With TASK, we obtain for an O vacancy near the interface of the (001) face of monoclinic HfO2 on amorphous SiO2 (2-coordinated site (all Si) in amorphous SiO2, 3.5 Å away from interface 2) (remark: one site in one model; a metastable level in HSE06; the same calculation in HSE06 missed its lab check) a transition level above valence band of monoclinic HfO2 (+1/0) of 0.65 eV.